DFT results

Calculations on tetragonal ScZrGe (P4/nmm) with DFT-r2SCAN yield a density ρ of 5.54 g/cc, a decomposition energy (negative if stable) of 64 meV/atom, an atomization energy per atom of 5.28 eV atom⁻¹ and a DOS at the Fermi level of 0.58 per eV per atom.

With DFT-r2SCAN, we obtain for orthorhombic La3Pt4Ge4 (Immm) a density ρ of 10.40 g/cc, a decomposition energy (negative if stable) of 42 meV/atom, an atomization energy per atom of 5.64 eV atom⁻¹ and a DOS at the Fermi level of 0.56 per eV per atom.